Computed values

[PBEsol] ordered PtGe0.125Si0.875 (space group Pm), As_{Si} (site 2 of 7), doped with 14.3% arsenic: density of states within about 0.4 eV of the Fermi energy = 0.284 states/eV per atom
[PBEsol+SOC] In (space group I4/mmm), Ga substituting for In, 12.5% Ga (remark: doubtful: the k-mesh, or the interpolation on it, may be too coarse): density of states within about 0.4 eV of the Fermi energy = 0.493 states/eV per atom
[PBE] Ti8AlVC3N3 (space group P3m1): density of states within about 0.4 eV of the Fermi energy = 0.525 states/eV per atom, energy relative to the composition-weighted average of Ti8Al2C3N3 and Ti8V2C3N3 in their P3m1 forms = 0.516 meV atom⁻¹
[r2SCAN] N2 V1 W1 (space group Imm2), Mn_{V}, site fraction 1/8: density of states within about 0.4 eV of the Fermi energy = 0.402 states/eV per atom, spin polarization P close to the Fermi level = 5.11 %, net spin magnetization integrated over the cell = 4.821 Bohr magnetons, maximum atom-resolved spin moment = 3.502 Bohr magnetons
[PBE] O4 Pb1 Pt2 (space group P-1), Ag_{Pt} (site 3 of 4), site fraction 1/8: density of states within about 0.4 eV of the Fermi energy = 0.336 states/eV per atom
[PBE] Zr4Al2CN (space group P-3m1), Ti substituting for Zr (next to 3 N), 1 in 16: density of states within about 0.4 eV of the Fermi energy = 0.385 states/eV per atom
[SCAN] TaNbC2 (space group R-3m): density of states within about 0.4 eV of the Fermi energy = 0.331 states/eV per atom
[PBE] rhombohedral perovskite lanthanum cobaltite (remark: doubtful): density of states within about 0.4 eV of the Fermi energy = 0.600 states/eV per atom, spin polarization P close to the Fermi level = -48.22 %, maximum atom-resolved spin moment = 0.908 Bohr magnetons
[PBEsol] Mg (space group Fm-3m): density of states within about 0.4 eV of the Fermi energy = 0.462 states/eV per atom
[PBEsol] alpha-diplatinum silicide, Ga_{Si}, site fraction 1/8 (remark: doubtful: the average over energy may be far from the value at the Fermi level itself, and can even change the other way): density of states within about 0.4 eV of the Fermi energy = 0.332 states/eV per atom
[r2SCAN] GeSi4C (space group P3m1), Al substituting for Ge, 1 in 4: density of states within about 0.4 eV of the Fermi energy = 0.104 states/eV per atom
[PBEsol] Bi1 N4 Sb1 Zn2 (space group I-4m2): density of states within about 0.4 eV of the Fermi energy = 0.179 states/eV per atom
[r2SCAN] C4 Nb1 Si3 (space group P3m1), vanadium dopant on a Nb site, site fraction 1/4: density of states within about 0.4 eV of the Fermi energy = 0.194 states/eV per atom, spin polarization P close to the Fermi level = -10.78 %, net spin magnetization integrated over the cell = 2.08 Bohr magnetons, maximum atom-resolved spin moment = 0.715 Bohr magnetons
[PBE] W4GeSi7 (space group Amm2), neutral Si vacancy (site 3 of 5), 24-atom cell: density of states within about 0.4 eV of the Fermi energy = 0.340 states/eV per atom
[r2SCAN] Al2 C6 Ta7 Ti1 (space group P3m1), N_{C} (site 2 of 6), doped with 5.56% nitrogen: density of states within about 0.4 eV of the Fermi energy = 0.287 states/eV per atom
[PBE] FeB-type titanium monosilicide (space group Pnma), Bi_{Si}, site fraction 1/16: density of states within about 0.4 eV of the Fermi energy = 0.455 states/eV per atom